First-principles data

* Ba2La2Co4O11 (space group Pmmm), neutral vacant Co site (6-fold site), 38-atom cell: DFT (PBEsol) mean outward relaxation of the nearest neighbours around the defect 0.138 Å, largest host-atom relaxation distance 0.187 Å
* Fr2NiCl6 (space group Fm-3m), (110) face, 7.3 Å film: EV93 E_vac − E_CBM 5.24 eV
* RuRhCo (space group I4mm): DFT (PBEsol) ΔE_f 0.10 eV/atom
* VRu3 (space group Pm-3m), (111) surface, 8.7 Å film: hybrid DFT (HSE06) work function Φ 4.67 eV